MgAs₄ (space group P4₁2₁2) by DFT (r2SCAN) => theoretical density 4.58 g/cm^3, atomisation energy per atom 2.94 eV atom⁻¹ [lab value: density 4.62 g/cm³]
LaYAl₂O₆ (space group Pmc2₁) by r²SCAN with the gap of HSE06, with independent particles => largest principal static electronic refractive index n(0) 1.96, oscillator energy in the single-oscillator model of refractive index dispersion 11.4 eV